Computed values

rock-salt scandium arsenide
functional: DFT (r2SCAN)
C_abs/V of a small sphere in water (400–700 nm): 12 μm²/μm³
C_abs/V of a small sphere in water (700–1350 nm): 3.6 μm²/μm³

sodium thulium scandium telluride Na4Tm3ScTe8 (space group R-3m)
functional: r²SCAN+rVV10
in-plane electron effective mass m*_ab: 0.51 m₀
m_e* along c: 0.91 m₀

manganese cobalt gallium germanide Mn2Co4GaGe (space group R-3m)
functional: DFT (r2SCAN)
shear modulus G: 108 GPa
modulus of elasticity in tension: 275 GPa
transverse contraction ratio: 0.27
crystallographic density D_x: 8.85 g/cm³
B: 203 GPa
universal anisotropic index: 0.97

Y4Mg (space group R-3m)
functional: DFT (r2SCAN)
minimum Y–Mg interatomic distance: 3.39 angstrom
smallest yttrium–yttrium separation d_min: 3.58 angstrom

In1 P1 Te4 (space group P-42c)
functional: r²SCAN + spin-orbit coupling
spin-splitting energy ΔE (VB): 110 meV
linear spin-splitting coefficient for holes: 0.49 eV Å
magnitude of the conduction-band spin splitting: 0.00 meV
SOC-induced spin-splitting parameter α (conduction band): 0.09 eV Å

intermetallic Ti6Ir2In (space group C2/m)
functional: DFT (r2SCAN)
C_abs/V of a small sphere in water (400–700 nm): 12 μm²/μm³
C_abs/V of a small sphere in water (700–1350 nm): 3.8 μm²/μm³

aluminum tin selenide AlSnSe2 (space group I4/mcm)
functional: r²SCAN+rVV10
average net Bader charge per Al atom: 2.21 e
average net Bader charge per Sn atom: 0.53 e
average net Bader charge per Se atom: -1.37 e

intermetallic SrZn2Bi2 (space group P-3m1)
functional: r²SCAN+rVV10
interband ε_2 at 0.5 eV: 4.8
interband ε_2 at 0.75 eV: 3.2
interband ε_2 at 1 eV: 3.2
interband ε_2 at 1.25 eV: 5.7
interband ε_2 at 1.5 eV: 7.4
interband ε_2 at 2 eV: 12

rubidium potassium gold antimonide RbK2Au3Sb2 (space group R-3m)
functional: r²SCAN + spin-orbit coupling
spin-splitting energy ΔE (VB): 0.00 meV
linear spin-splitting coefficient for holes: 0.00 eV Å
magnitude of the conduction-band spin splitting: 0.00 meV
SOC-induced spin-splitting parameter α (conduction band): 0.00 eV Å

YCu2Ga5 (space group Immm)
functional: DFT (r2SCAN)
energy width ΔE of the hyperbolic window: 0.00 eV
average interband contribution to Im(ε) in the 800–2500 nm range: 49

intermetallic Am2CrGa6 (space group Fm-3m)
functional: DFT (r2SCAN)
americium 6d density of states at the Fermi energy per eV per americium atom: 0.31
americium 5f density of states at the Fermi energy per eV per americium atom: 0.59
chromium 3d density of states at the Fermi energy per eV per chromium atom: 0.58
gallium 4s density of states at the Fermi energy per eV per gallium atom: 0.034
gallium 4p density of states at the Fermi energy per eV per gallium atom: 0.19

Y2Pt4Ga5 (space group Fmmm)
functional: DFT (r2SCAN)
average interband contribution to Im(ε) in the 800–2500 nm range: 43

orthorhombic potassium dihydrogen phosphate
functional: DFT (r2SCAN)
calculated energy band gap: 6.27 eV
experiment: KH2PO4 (I-42d): band gap 7.0 eV (298 K)

intermetallic PdZn (space group C2/m)
functional: DFT (r2SCAN)
Re(ε) at 633 nm: -8.2
ε_2 at 633 nm: 13

Bi1 Ge1 Pd5 (space group P4/mmm)
functional: DFT (r2SCAN)
germanium electric field gradient (V_zz): -0.27 ×10²¹ V/m²
electric field gradient asymmetry η at the germanium nucleus: 0.00
magnitude of C_Q(Ge): 1.28 MHz
highest nuclear quadrupole resonance frequency of germanium: 0.214 MHz
bismuth electric field gradient (V_zz): 9.42 ×10²¹ V/m²
electric field gradient asymmetry η at the bismuth nucleus: 0.00

calcium platinum bromide CaPtBr5 (space group C2/c)
functional: r²SCAN+rVV10
mean Ca Bader volume: 14.7 Å^3
mean Pt Bader volume: 17.8 Å^3
mean Br Bader volume: 34.0 Å^3